DFT results

1. Hg3ZnSeTe3 (Pmm2), +0.8% biaxial strain in the (001) plane: PET-OMAD-S (machine-learned potential) (remark: without LO-TO splitting) highest Γ-point phonon frequency 179 cm⁻¹
2. HfLiNi (I4mm): optPBE-vdW cell volume per atom 15.4 Å3/atom